Q: What does HSE06 give for Cl incorporated on the S sublattice in Ge4Se3S (P-1, #2) (atomically ordered alloy)?
A: The shortest Cl–Ge bond length, q = +1 is 2.51 Å and the Cl dopant offset from the lattice site at q = +1 is 0.16 Å.

Task: estimate the HSE06 result for substitutional Cl in Ge-I.
Answer: shortest Cl–Ge bond length, q = +1 2.50 Å, Cl dopant offset from the lattice site at q = +1 0.49 Å, shortest Cl–Ge bond length, q = 0 2.54 Å, Cl dopant offset from the lattice site at q = 0 0.97 Å, shortest Cl–Ge bond length, q = -1 2.38 Å and Cl dopant offset from the lattice site at q = -1 1.43 Å